compound	system	method	remark	isotropic ¹⁷O hyperfine coupling [MHz]	principal ¹⁷O hyperfine value (smallest in size) [MHz]	principal ¹⁷O hyperfine value (middle in size) [MHz]	principal ¹⁷O hyperfine value (largest in size) [MHz]
a-InGaZnO₄ (low density, 4.75 g/cc)	O atom (neighbours Ga at 1.85 Å (which has 4 O), In at 2.09 Å (4 O), In at 2.39 Å (6 O); 3.19 Å from the defect) at an O vacancy (charge +1; the missing O was bonded to 3 In; nearest metals In at 2.0 Å, In at 2.3 Å, In at 2.4 Å, Ga at 3.3 Å and Ga at 3.7 Å)	HSE06 on r²SCAN geometries	not checked against measurements; a learned potential made the glass; this form is never the stable one in HSE06	-46.2	-29.1	-29.4	-80.2